Calculated properties

Calculations on the band of the S-H stretch of SH bonded to Ge and Hf (one mode per cell) at the reacting site after the step S-H* + HfCl4 → S-HfCl3* + HCl on Ge(100)-(2×1), with one SH and one H on each dimer, and every SH on the same side of the row (1.3 nm² cell) with PBEsol (remark: not checked against measurements; the product may have lower forms) yield an absolute IR intensity A per cell (E-field perpendicular to the surface) of 0.4 km/mol.
Calculations on the band of the W-F stretch of F bonded to W (one mode per cell) at the reacting site after the step WF6 → WF5* + F* on bare ruthenium (0001) substrate (1.0 nm² per periodic cell) with PBEsol (remark: not checked against measurements; the product may have lower forms) yield an absolute IR intensity A per cell (E-field perpendicular to the surface) of 52 km/mol.
With rev-vdW-DF2, we obtain for the band of the rock of CH3 bonded to Si (the 3rd highest in wavenumber of 3 such; one mode per cell) at the reacting site after the step SiMe3(NMe2) → SiMe3* + NMe2* on clean β-Si3N4(0001) surface (1.5 nm² per periodic cell) (remark: not checked against measurements; the product may have lower forms) an absolute IR intensity A per cell (E-field perpendicular to the surface) of 0.7 km/mol.
Calculations on the band of the rock of CH3 bonded to Si (mixed with the antisymmetric Si-C stretch of CH3 bonded to Si; the 3rd highest in wavenumber of 3 such; one mode per cell) at the reacting site after the step O-H* + SiMe3(OMe) → O-SiMe2(OMe)* + CH4 on amorphous SiO2 with 4.1 OH/nm² (1.5 nm² per periodic cell) with PBEsol (remark: not checked against measurements; one small patch, and a learned potential made the glass; the product may have lower forms) yield an absolute IR intensity A per cell (E-field perpendicular to the surface) of 3.4 km/mol.
With PBEsol, we obtain for the band of the antisymmetric Ir-O stretch of O bonded to three Ir (2 modes per cell) at the reacting site after the step RuO4 → RuO3* + O* on bare iridium (111) substrate (1.0 nm² per periodic cell) (remark: not checked against measurements; the product may have lower forms) an absolute IR intensity A per cell (E-field perpendicular to the surface) of 0.0 km/mol.
With rev-vdW-DF2, we obtain for the band of the wag of AsH2 bonded to Si (one mode per cell) at the reacting site after the step AsH3(g) → AsH2* + H* (at the two atoms of one dimer (bare Si and bare Si)) on bare Si0.25Ge0.75(001)-2×1 (2.5 nm² per periodic cell) (remark: not checked against measurements; the product may have lower forms) an absolute IR intensity A per cell (E-field perpendicular to the surface) of 4.7 km/mol.
With PBEsol, we obtain for the band of the symmetric C-H stretch of CH2 bonded to C and O (3 modes per cell) at the reacting site after the step O-H* + Si(OEt)4 → O-Si(OEt)3* + EtOH on amorphous InGaZnO4 with 6.9 OH/nm² (1.2 nm² per periodic cell) (remark: not checked against measurements; one small patch, and a learned potential made the glass; the product may have lower forms) an absolute IR intensity A per cell (E-field perpendicular to the surface) of 27 km/mol.
With r2SCAN+rVV10, we obtain for the band of the bend of CH bonded to two C and Ru (the 5th highest in wavenumber of 6 such; 2 modes per cell) at the reacting site after the step RuCp2 → Ru(C5H5)* + C5H5* on bare copper (111) substrate (0.9 nm² per periodic cell) (remark: not checked against measurements; the product may have lower forms) an absolute IR intensity A per cell (E-field perpendicular to the surface) of 0.2 km/mol.
With rev-vdW-DF2, we obtain for the band of the wag of SH2 bonded to Zn (mixed with the rock of SH2 bonded to Zn; the higher in wavenumber of 2 such; one mode per cell) at the reacting site before the step S-H* + SiMe3(NMe2) → S-SiMe3* + HNMe2 on zinc-blende ZnS(110), with one H2S for each top Zn, a third of them split into SH and H (1.2 nm² cell) (remark: not checked against measurements) an absolute IR intensity A per cell (E-field perpendicular to the surface) of 0.0 km/mol.
With r2SCAN+rVV10, we obtain for the band of the rock of CH3 bonded to O (2 modes per cell) at the reacting site before the step OMe* → O* + CH3* (earlier: OMe is adsorbed alone) on bare molybdenum (110) substrate (1.1 nm² per periodic cell) (remark: not checked against measurements) an absolute IR intensity A per cell (E-field perpendicular to the surface) of 0.1 km/mol.
Calculations on the band of the antisymmetric deformation of SiH3 bonded to Si (2 modes per cell) at the reacting site after the step SiH3Cl(g) → SiH3* + Cl* (at the two atoms of one dimer (bare Si and bare Si)) on Si(001)-2×1 with adsorbed H on all spectator sites (2.4 nm² per periodic cell) with rev-vdW-DF2 (remark: not checked against measurements; the product may have lower forms) yield an absolute IR intensity A per cell (E-field perpendicular to the surface) of 1.4 km/mol.
With PBEsol, we obtain for the band of the Ga-O stretch of OH bonded to Ga (5 modes per cell) at the reacting site before the step O-H* + MoO2Cl2 → O-MoO2Cl* + HCl on GaAs(110) with 1 ML OH atop surface Ga and 1 ML H atop surface As (one per site) (1.4 nm² per periodic cell) (remark: not checked against measurements) an absolute IR intensity A per cell (E-field perpendicular to the surface) of 79 km/mol.
Calculations on the band of the symmetric Rh-F stretch of F bonded to three Rh (one mode per cell) at the reacting site before the step F* + H* → HF (earlier: HF dissociates at a bond to H) on bare rhodium (111) substrate (1.0 nm² per periodic cell) with rev-vdW-DF2 (remark: not checked against measurements) yield an absolute IR intensity A per cell (E-field perpendicular to the surface) of 7.4 km/mol.
Calculations on the band of the Si-O stretch of O bonded to three Hf and Si (one mode per cell) at the reacting site after the step O-H* + SiCl4 → O-SiCl3* + HCl on hydroxylated m-HfO2(-111) (2.3 terminal OH and 2.3 μ-OH per nm²) (1.3 nm² per periodic cell) with r2SCAN+rVV10 (remark: not checked against measurements; the product may have lower forms) yield an absolute IR intensity A per cell (E-field perpendicular to the surface) of 140 km/mol.
With PBEsol, we obtain for the band of the In-N stretch of N bonded to two C and In (mixed with the skeletal bend at N bonded to two C and In; one mode per cell) at the reacting site after the step SiMe3(NMe2) → SiMe3* + NMe2* on InP(110), clean surface (1.5 nm² per periodic cell) (remark: not checked against measurements; the product may have lower forms; rough, from few k-points) an infrared band strength per cell, summed over the two in-plane axes of 10 km/mol.
With PBEsol, we obtain for the band of the O-H stretch of weakly hydrogen-bonded OH bonded to three La (one mode per cell) at the reacting site after the step O-H* + O-HfCl3* → (O)2HfCl2* + HCl (earlier: HfCl4 binds at O-H and loses Cl as HCl) on hydroxylated h-La2O3(0001) slab carrying 10.0 OH groups per nm² (1.2 nm² per periodic cell) (remark: not checked against measurements; one of several forms of this termination; the product may have lower forms) an absolute IR intensity A per cell (E-field perpendicular to the surface) of 22 km/mol.
With r2SCAN+rVV10, we obtain for the band of the Ga-N stretch of N bonded to three Ga and Hf (mixed with the antisymmetric Hf-N stretch of N bonded to three Ga and Hf; symmetric Ga-N stretch of N bonded to three Ga and Hf; the lower in wavenumber of 2 such; one mode per cell) at the reacting site after the step HfCl4 → HfCl3* + Cl* on GaN(10-10), clean surface (1.0 nm² per periodic cell) (remark: not checked against measurements; the product may have lower forms) an absolute IR intensity A per cell (E-field perpendicular to the surface) of 0.9 km/mol.
Calculations on the band of the antisymmetric Hf-O stretch of OH bonded to Hf (the lower in wavenumber of 2 such; one mode per cell) at the reacting site before the step O-H* + O-Hf(OH)3* → (O)2Hf(OH)2* + H2O (earlier: HfCl4 binds at O-H and loses Cl as HCl, then H2O replaces the grafted group's Cl with OH, releasing HCl (three times)) on α-Al2O3(0001) (hydroxylated, bridging OH: 15.3 nm⁻²) (1.4 nm² per periodic cell) with PBEsol (remark: not checked against measurements; less sure, as it couples to atoms that were held; rough, from few k-points) yield an infrared band strength per cell, summed over the two in-plane axes of 220 km/mol.